In the lab, SbF3 (Ama2) shows a formation enthalpy of -217.2 kcal/mol (298 K). We ran r2SCAN+rVV10 on SbF₃ [Ama2, no. 40] and found that its enthalpy of formation is -2.51 eV per atom.
When BaCaSn₂Sb₄ [P2₁/m, no. 11] is calculated with r2SCAN meta-GGA, the enthalpy of formation is -0.59 eV per atom.
We ran r2SCAN meta-GGA on Ca₃Zn₂S₅ [P3m1, no. 156] and found that its enthalpy of formation is -1.76 eV per atom.
When NdHfAl₂ [R3m, no. 160] is calculated with r2SCAN meta-GGA, the enthalpy of formation is -0.36 eV per atom.
When K₄Mo₂O₅(O₂)₃ [P1, no. 1] (NM calculation) is calculated with r2SCAN+rVV10, the enthalpy of formation is -1.77 eV per atom.
We ran r2SCAN meta-GGA on Ba₂NiThO₆ [P6₃/mmc, no. 194] and found that its enthalpy of formation is -2.73 eV per atom.
When Si2O3I2 [Ccc2] is calculated with r2SCAN+rVV10, the enthalpy of formation is -2.04 eV per atom.
We ran r2SCAN+rVV10 on GaCrGeS₅ [P1, no. 1] and found that its enthalpy of formation is -0.73 eV per atom.
When Ba₂OsC₂ [Pnma, no. 62] is calculated with r2SCAN meta-GGA, the enthalpy of formation is -0.05 eV per atom.
We ran r2SCAN meta-GGA on NbV4Ga3 [Im-3m] and found that its enthalpy of formation is -0.25 eV per atom.
When Mo2O3 [P63/mcm] is calculated with r2SCAN+U, the enthalpy of formation is -1.62 eV per atom.
Experiment gives MnSi (P213) a formation enthalpy of -58.8 kJ/mol, or -0.305 eV/atom (298 K). When MnSi [P4/mmm, no. 123] is calculated with r2SCAN meta-GGA, the enthalpy of formation is -0.20 eV per atom.